Computed values

Compound, Symmetry, Case, Method, Remark, Result
ZnGaInO4, P2/m, "Zn_Ga–V_Ga, with its cations ordered, net spin 2 μB at charge 0 and 1 μB at charge -1", HISS, such values missed their lab check, "relaxation energy in charge state 0, from the equilibrium geometry of charge state -1 1.74 eV; relaxation energy in charge state -1, from the equilibrium geometry of charge state 0 1.90 eV"
zinc-blende InP, -, "Ta_In defect, net spin 0 μB at charge +2 and 1 μB at charge +1", DD-r2SCAN, such values missed their lab check, "relaxation energy in charge state +2, from the equilibrium geometry of charge state +1 0.15 eV; SHR in charge state +2, from the geometry of charge state +1 6.5; 1D effective phonon energy ħΩ, charge +2, +2/+1 CCD 21 meV; relaxation energy in charge state +1, from the equilibrium geometry of charge state +2 0.15 eV; SHR in charge state +1, from the geometry of charge state +2 6.3; 1D effective phonon energy ħΩ, charge +1, +2/+1 CCD 21 meV"
wurtzite GaN, P63mc, "Cd on Ga's site next to Mg on Ga's site, net spin 2 μB at charge 0 and 1 μB at charge -1", HISS, such values missed their lab check, "relaxation energy in charge state 0, from the equilibrium geometry of charge state -1 0.46 eV; SHR in charge state 0, from the geometry of charge state -1 11; 1D effective phonon energy ħΩ, charge 0, 0/-1 CCD 32 meV; relaxation energy in charge state -1, from the equilibrium geometry of charge state 0 0.61 eV; SHR in charge state -1, from the geometry of charge state 0 14; 1D effective phonon energy ħΩ, charge -1, 0/-1 CCD 38 meV"
monoclinic ZrO2, P2_1/c, "C_O defect, on the O site with 3 Zr neighbours at a mean 2.09 Å, net spin 2 μB at charge +2 and 1 μB at charge +1, in a metastable form at charge +1", HSE06 hybrid DFT, one charge is never the lowest (negative U); the spin is unsure; such values missed their lab check, "relaxation energy in charge state +2, from the equilibrium geometry of charge state +1 1.07 eV; SHR in charge state +2, from the geometry of charge state +1 23; 1D effective phonon energy ħΩ, charge +2, +2/+1 CCD 40 meV; relaxation energy in charge state +1, from the equilibrium geometry of charge state +2 1.03 eV; SHR in charge state +1, from the geometry of charge state +2 23; 1D effective phonon energy ħΩ, charge +1, +2/+1 CCD 39 meV"
MgO, Fm-3m, "C_O defect, net spin 2 μB at charge +2 and 3 μB at charge +1", HISS, one charge is never the lowest (negative U); a lower electronic state was found; from an extrapolated curve; such values missed their lab check, "relaxation energy in charge state +2, from the equilibrium geometry of charge state +1 3.19 eV"
beta-Si3N4, P63/m, "C on Si's site next to a vacancy of N, on the N site with 3 Si neighbours at a mean 1.74 Å, net spin 1 μB at charge -2 and 0 μB at charge -3, in a metastable form at charge -3", DD-r2SCAN, the same atoms are lower as another defect; such values missed their lab check, "relaxation energy in charge state -2, from the equilibrium geometry of charge state -3 0.86 eV; SHR in charge state -2, from the geometry of charge state -3 14; 1D effective phonon energy ħΩ, charge -2, -2/-3 CCD 54 meV; relaxation energy in charge state -3, from the equilibrium geometry of charge state -2 0.70 eV; SHR in charge state -3, from the geometry of charge state -2 12; 1D effective phonon energy ħΩ, charge -3, -2/-3 CCD 49 meV"
cuprite Cu2O, -, "H_i defect, net spin 1 μB at charge 0 and 0 μB at charge -1, in a metastable form at charge 0", HSE06 hybrid DFT, such values missed their lab check, "relaxation energy in charge state 0, from the equilibrium geometry of charge state -1 0.36 eV; relaxation energy in charge state -1, from the equilibrium geometry of charge state 0 0.28 eV"
rutile TiO2, -, "Au_Ti defect, net spin 1 μB at charge -2 and 0 μB at charge -3, in a metastable form at charge -2", r2SCAN meta-GGA, depends on the cell's size; a lower state was found; such values missed their lab check, "relaxation energy in charge state -2, from the equilibrium geometry of charge state -3 0.60 eV; SHR in charge state -2, from the geometry of charge state -3 13; 1D effective phonon energy ħΩ, charge -2, -2/-3 CCD 34 meV; relaxation energy in charge state -3, from the equilibrium geometry of charge state -2 0.52 eV; SHR in charge state -3, from the geometry of charge state -2 12; 1D effective phonon energy ħΩ, charge -3, -2/-3 CCD 27 meV"